{"formula": "amorphous Co77Fe11B12 (at.%)", "xc": "r²SCAN", "remark": "a learned potential made the glass; this method failed its lab check", "phonon thermal conductivity at 300 K [W/mK]": 0.97}
{"formula": "amorphous Fe68Ni12B12C8 (at.%)", "xc": "r²SCAN", "remark": "a learned potential made the glass; this method failed its lab check", "phonon thermal conductivity at 300 K [W/mK]": 0.91}
{"formula": "amorphous Fe61Co19Zr14B6", "xc": "r²SCAN", "remark": "a learned potential made the glass; this method failed its lab check", "phonon thermal conductivity at 300 K [W/mK]": 0.82}
{"formula": "amorphous Fe53Co31B16 (at.%)", "xc": "r²SCAN", "remark": "a learned potential made the glass; this method failed its lab check", "phonon thermal conductivity at 300 K [W/mK]": 0.98}
{"formula": "amorphous Co35Fe27Si14B24 (at.%)", "xc": "r²SCAN", "remark": "a learned potential made the glass; this method failed its lab check", "phonon thermal conductivity at 300 K [W/mK]": 0.84}
{"formula": "amorphous Co82Zr7B6P5 (at.%)", "xc": "r²SCAN", "remark": "a learned potential made the glass; some cells are partly ordered; this method failed its lab check", "phonon thermal conductivity at 300 K [W/mK]": 0.87}
{"formula": "amorphous Fe78P12Ta10", "xc": "r²SCAN", "remark": "a learned potential made the glass; this method failed its lab check", "phonon thermal conductivity at 300 K [W/mK]": 0.72}
{"formula": "amorphous Fe63Nb13B24 (at.%)", "xc": "r²SCAN", "remark": "a learned potential made the glass; this method failed its lab check", "phonon thermal conductivity at 300 K [W/mK]": 0.75}